Computed values

At the PBEsol on rescaled r2SCAN geometries level, a free-standing 1.71 nm thick (0001) film of Ru (space group P63/mmc) (8 atomic layers, with 7.9 F atoms/nm² adsorbed in an ordered layer on the top face, 300 K, current along [11-20]) (remark: not checked against measurements) shows a conductance per unit width in the ballistic limit (Fermi energy shifted by -0.2 eV) of 28.3 G₀/nm, a conductance per unit width in the ballistic limit (Fermi energy shifted by -0.1 eV) of 28.5 G₀/nm, a conductance per unit width in the ballistic limit (Fermi energy shifted by +0.1 eV) of 28.9 G₀/nm and a conductance per unit width in the ballistic limit (Fermi energy shifted by +0.2 eV) of 30.8 G₀/nm.
At the optB88-vdW//rev-vdW-DF2 level, C–C bond cleavage (C2* → 2 C*) on the Al-terminated (100) surface of RuAl (remark: the same calculation in rev-vdW-DF2 missed its lab check) shows a reaction barrier measured from the adsorbed reactant of 2.32 eV.